DFT results

monoclinic Dy<sub>2</sub>Mo<sub>3</sub>Si<sub>4</sub> (space group P2<sub>1</sub>/c)
functional: r²SCAN
remark: 4f moments left out
net magnetic moment μ: 0.0 μB per atom

Mn2Ir3Al3 (space group P4/mmm)
functional: r²SCAN
rigidity modulus: 101 GPa
Young's modulus of elasticity: 253 GPa

tetragonal Fe<sub>3</sub>S<sub>2</sub>I<sub>5</sub> (space group I-4)
functional: r2SCAN+U+rVV10
net magnetic moment per magnetic atom with unconstrained spin directions: 0.00 μB

monoclinic Si<sub>3</sub>B<sub>4</sub> (space group C2/m)
functional: r²SCAN
cell volume per atom: 13 A^3/atom